Calculated properties

atomic hydrogen incorporated interstitially just below the Si-terminated (111) facet of CoSi2, most favorable subsurface site in the top 2.58 Å for the most weakly adsorbed atom at a coverage of 10.1 H atoms per nm² (5 per supercell), the rest left on the surface
functional: r2SCAN+rVV10 on rescaled rev-vdW-DF2 geometries
remark: the same calculation in rev-vdW-DF2 missed its lab check on pure metals; the thin clean slab is slightly more stable with its upper planes slid
energy relative to the H adatom: 1.35 eV

interstitial H atom in the subsurface layers of the Al/Rh-terminated RhAl(110) slab, least tightly bound of 8 adsorbed H per cell (10.6 per nm²), incorporated at its most favorable site 2.15 to 4.3 Å into the slab, with the others kept on the surface
functional: r2SCAN+rVV10 on rescaled rev-vdW-DF2 geometries
remark: the same calculation in rev-vdW-DF2 missed its lab check on pure metals
energy relative to the H adatom: 1.52 eV

atomic hydrogen incorporated interstitially just below the (111)-oriented Rh surface, least tightly bound of 6 adsorbed H per cell (10.6 per nm²), incorporated at its most favorable site 2.15 to 4.3 Å into the slab, with the others kept on the surface
functional: BEEF-vdW on rescaled rev-vdW-DF2 geometries
remark: the same calculation in rev-vdW-DF2 missed its lab check on pure metals
energy relative to the H adatom: 0.72 eV

interstitial hydrogen beneath the stepped Mo(321) surface, most favorable subsurface site in the top 2.15 Å for the most weakly adsorbed atom at a coverage of 14.4 H atoms per nm² (8 per supercell), the rest left on the surface
functional: r2SCAN+rVV10 on rescaled rev-vdW-DF2 geometries
remark: the same calculation in rev-vdW-DF2 missed its lab check on pure metals
energy relative to the H adatom: 0.87 eV

subsurface interstitial H under the Pt(111) surface, the most weakly bound atom of an adsorbed layer of 14.8 H atoms/nm² (7 per cell), with the others left on the surface, most stable site up to 2.15 Å deep
functional: r2SCAN+rVV10 on rescaled rev-vdW-DF2 geometries
remark: the same calculation in rev-vdW-DF2 missed its lab check on pure metals
energy relative to the H adatom: 0.68 eV

subsurface interstitial H under the Ru/Si-terminated CsCl-type RuSi(110) surface, most favorable subsurface site in the top 2.15 Å for the most weakly adsorbed atom at a coverage of 9.6 H atoms per nm² (7 per supercell), the rest left on the surface
functional: r2SCAN+rVV10 on rescaled rev-vdW-DF2 geometries
remark: the same calculation in rev-vdW-DF2 missed its lab check on pure metals
energy relative to the H adatom: 1.36 eV

atomic hydrogen incorporated interstitially just below the Si-terminated (111) facet of NiSi2, most favorable subsurface site in the top 2.58 Å for the most weakly adsorbed atom at a coverage of 9.8 H atoms per nm² (5 per supercell), the rest left on the surface
functional: rev-vdW-DF2
remark: this method missed its lab check on pure metals
energy relative to the H adatom: 1.09 eV

atomic hydrogen incorporated interstitially just below the (0001)-oriented Ru surface, least tightly bound of 9 adsorbed H per cell (15.7 per nm²), incorporated at its most favorable site 2.15 to 4.3 Å into the slab, with the others kept on the surface
functional: BEEF-vdW on rescaled rev-vdW-DF2 geometries
remark: the same calculation in rev-vdW-DF2 missed its lab check on pure metals
energy relative to the H adatom: 0.80 eV